First-principles data

With DFT (LDA), we obtain for C₁₂H₁₂S₄ in P2₁/c (at 6 GPa) an orientationally averaged effective hole mass (harmonic average) of 0.490 m_e.